Simulation summary

At the rMS-RPBEl level, S1 Sc1 Se1 Y1 (space group Cm, #8) (remark: doubtful: it includes the strain energy of another functional's geometry) shows an energy of mixing from Sc2SeS and Y2SeS in the R3m structure of 13.89 meV/atom.